Hf3VS8 (C2/m)
functional: r²SCAN+rVV10
nearest neighbours (V–S): 2.42 Å
nearest neighbours (Hf–S): 2.52 Å

tetragonal Mg4Li10O9 (P4_2/nmc)
functional: r²SCAN
nearest neighbours (Li–O): 1.90 Å
nearest neighbours (Mg–O): 1.95 Å

Ba (Fddd)
functional: r²SCAN
nearest neighbours (Ba–Ba): 4.32 Å

Hf2VPd (P4/mmm)
functional: r²SCAN
nearest neighbours (Hf–V): 2.85 Å
nearest neighbours (Hf–Pd): 2.88 Å

cubic RuCeRbH6 (F-43m)
functional: r²SCAN
nearest neighbours (Ru–H): 1.72 Å
nearest neighbours (Ce–H): 2.71 Å
nearest neighbours (Rb–H): 2.71 Å

Lu2OsB6 (Pbam)
functional: r²SCAN
nearest neighbours (B–B): 1.72 Å
nearest neighbours (Os–B): 2.31 Å
nearest neighbours (Lu–B): 2.54 Å

tetragonal SnV2Ta (P4/mmm)
functional: r²SCAN
nearest neighbours (Ta–V): 2.78 Å
nearest neighbours (V–Sn): 2.78 Å

triclinic Ca(VO)2(PO4)2·4H2O (P1)
functional: r²SCAN+U
nearest neighbours (H–O): 0.97 Å
nearest neighbours (P–O): 1.53 Å
nearest neighbours (V–O): 1.59 Å
nearest neighbours (Ca–O): 2.39 Å

monoclinic PrCsP4O12 (P2_1)
functional: r²SCAN
nearest neighbours (P–O): 1.47 Å
nearest neighbours (Pr–O): 2.40 Å
nearest neighbours (Cs–O): 3.04 Å

Nd5Ru19P12 (P-62m)
functional: r²SCAN
nearest neighbours (Ru–P): 2.25 Å
nearest neighbours (Nd–P): 3.00 Å
nearest neighbours (Nd–Ru): 3.06 Å

Na3Cr2H9 (P-3m1)
functional: r²SCAN
nearest neighbours (Cr–H): 1.66 Å
nearest neighbours (Na–H): 2.48 Å

tetragonal Pt9TiY2 (P4/mmm)
functional: r²SCAN
nearest neighbours (Pt–Pt): 2.74 Å
nearest neighbours (Ti–Pt): 2.74 Å
nearest neighbours (Y–Pt): 2.86 Å